DFT results

Formula, Symmetry, Case, Theory, Remark, Result
4H-SiC, P63mc, "Be on C's site, 4H polytype, quasi-cubic (k) C site, charge +4, Be relaxed off the site, like an interstitial beside a vacancy, no free-carrier scattering, 1e20 defects/cm³, averaged over directions", r²SCAN + T-matrix and Boltzmann transport, this method missed its lab check on dopants that give free carriers, LTC at 300 K with the defect modelled solely by its mass difference ΔM 426 W m-1 K-1
α-Ga2O3, #167, "Fe_Ga, neutral, 5 unpaired electrons, averaged over directions", HSE06 (partly with r²SCAN force constants) + T-matrix and Boltzmann transport, the same calculation in r2SCAN missed its lab check; leaves out scattering by the defect's spin or reorientation, "lattice contribution to the thermal conductivity at 300 K with 1 × 10¹⁷ defects per cm³ 14.7 W m-1 K-1; lattice component of the thermal conductivity at 300 K with 1 × 10¹⁸ defects per cm³ 14.7 W m-1 K-1; κ_L at 300 K with 1 × 10¹⁹ defects/cm³ 14.7 W m-1 K-1; κ_ph (T = 300 K, N_def = 1 × 10²⁰ cm⁻³) 14.6 W m-1 K-1; phononic thermal conductivity at 300 K with 1 × 10²¹ defects per cubic centimetre 14.0 W m-1 K-1"
alpha-Al2O3, R-3c, "Be on Al's site, charge -1, Be relaxed off the site, no free-carrier scattering, 1e20 defects/cm³, averaged over directions", r²SCAN + T-matrix and Boltzmann transport, this method missed its lab check on dopants that give free carriers; the defect's scattering is probably a little low, lattice thermal conductivity at 300 K with a boundary scattering length of 20 nm 11.9 W m-1 K-1; lattice thermal conductivity at 300 K with a boundary scattering length of 100 nm 19.5 W m-1 K-1; lattice thermal conductivity at 300 K with a boundary scattering length of 1000 nm 28.9 W m-1 K-1
cubic diamond (carbon), -, "substitutional Mn dopant, 1E20 defects/cc, defect charge -1, free-carrier scattering off", PBEsol (partly with r²SCAN force constants) + T-matrix and Boltzmann transport, "the same calculation in r2SCAN missed its lab check on dopants that give free carriers; from a small supercell, whose images affect the defect strongly", lattice thermal conductivity at 300 K with a boundary scattering length of 20 nm 63.6 W m-1 K-1; lattice thermal conductivity at 300 K with a boundary scattering length of 100 nm 168 W m-1 K-1; lattice thermal conductivity at 300 K with a boundary scattering length of 1000 nm 321 W m-1 K-1